Simulation summary

amorphous InGaZnO$_{4}$, O atom (neighbours Ga at 1.89 Å (which has 4 O), Ga at 1.92 Å (4 O), In at 2.20 Å (5 O), Zn at 2.20 Å (5 O); 2.54 Å from the defect) at an O vacancy (charge +2; the missing O was bonded to 3 In and 1 Ga; nearest metals Ga at 2.2 Å, In at 2.2 Å, In at 2.3 Å, In at 2.6 Å and Ga at 3.4 Å) / r2SCAN with half a core hole (remark: such values missed their lab check; a learned potential made the glass) / O K-edge XANES onset shift (same atom, with defect minus without): -0.13 eV / O K-edge XANES centroid shift (same atom, with defect minus without): -0.21 eV